Calculations on a (100) slab of YIr3 (C2/m) (8.6 Å film) with PBEsol yield an electronic density of states near the Fermi level (within about 0.2 eV) of 0.985 states/eV per atom. With MS-PBEl, we obtain for a (10-10) slab of CsMo3Te3 (P6_3/m) (8.7 Å film) (remark: doubtful) a workfunction of 2.71 eV. With HSE06, we obtain for neutral copper on the silicon site in Cu2MnSiS4 (I-42m) (32-atom cell, from the pure elements) (remark: doubtful: it includes the strain energy of another functional's geometry) an energy of formation of 3.53 eV. With PBEsol+DMFT, we obtain for gallium incorporated on the silicon sublattice in TiOsRuSi (F-43m) (1 in 8) a highest long-lived on-site d-electron moment in the paramagnetic (PM) phase of 0.067 μB and a maximum instantaneous local moment of a d shell of 1.494 μB. Calculations on rhodium incorporated on the cobalt sublattice in Ti2IrCo (R-3m) (1 in 8) with PBEsol yield an electronic density of states near the Fermi level (within about 0.4 eV) of 0.887 states/eV per atom, a spin polarisation near the Fermi level of -0.74 %, a total magnetic moment per cell of 1.096 μB and a maximum atom-resolved spin moment of 1.231 μB. With HSE06, we obtain for Ni8Cu3 (C2/m) a maximum atom-resolved spin moment of 0.929 μB. Calculations on the (11-20) surface of La2GaAl2Ge (P-6m2) (4.3 Å film) with PBEsol yield a specific surface energy of 1.29 J/m2. With r2SCAN, we obtain for a thin film exposing the (100) face of MoIr8 (about 8 Å thick ({110} on the underlying cubic axes), with Pd for the outermost Ir) (remark: doubtful) an electronic density of states near the Fermi level (within about 0.2 eV) of 1.185 states/eV per atom.